Pt7Co (Fm-3m) was studied in LDA (remark: doubtful), where its magnetic moment equals 0.44 μB per atom.

GaAu2Mn (Fm-3m) (+2.4% [110] uniaxial strain, lateral dimensions fixed) was studied in r2SCAN, where its magnetic moment equals 1.05 μB per atom.

Within MS-B86bl, CrZnF6 (R-3) is found to have a magnetic moment of 0.25 μB per atom.

Ir5Co3 (P4/mmm) was studied in HSE06, where its magnetic moment equals 0.80 μB per atom.